r2SCAN ΔSCF on r2SCAN+rVV10 geometries gives a surface O atom (bonded to Si, and to Si of the adsorbate; 0.4 Å below the adsorbate-free surface's top heavy atom) beside the adsorbed product of the step O-Si(nPr)Cl2* + H2O → O-Si(nPr)Cl(OH)* + HCl (earlier: Si(nPr)Cl3 binds at O-H and loses Cl as HCl) on silanol-terminated SiO₂ (α-cristobalite, (101) face) with 4.9 single ≡Si–OH sites per nm² (surface coverage 0.61 nm⁻²) (remark: its lab check passed, but had no case like this; the product may have lower forms) an O 1s binding energy (referenced to the vacuum level of the adsorbate-free surface, calibrated to one measured line) of 537.84 eV, a XPS chemical shift of O 1s from the substrate component of -0.14 eV, an O 1s CLS in the initial-state approximation, relative to the substrate peak of -0.04 eV and an O 1s core-level shift from the substrate line (final-state part only) of -0.10 eV.